Computed values

Cd2AuAg (space group Fm-3m), r2SCAN-relaxed structure
functional: r²SCAN + Boltzmann transport with a constant mean free path
remark: this method missed its lab check; the lattice has imaginary phonons at 295 K in one or more functionals
1/(e·abs(mean R_H)) at 295 K: 11.4 ×10²² cm⁻³
carrier Hall mobility normalised to a mean free path of 1 nm at 295 K: 0.570 cm² V⁻¹ s⁻¹

BiAg2O3 (space group Pnna), r2SCAN-optimized geometry with lattice parameters a < b < c
functional: PBEsol + Boltzmann transport with a constant mean free path
remark: the same calculation in r2SCAN missed its lab check; its Fermi surface is small, so slight doping could change this greatly; so anisotropic that a polycrystal's value can lie far from the mean
1/(e·abs(mean R_H)) at 295 K: 0.0572 ×10²² cm⁻³
carrier Hall mobility normalised to a mean free path of 1 nm at 295 K: 6.81 cm² V⁻¹ s⁻¹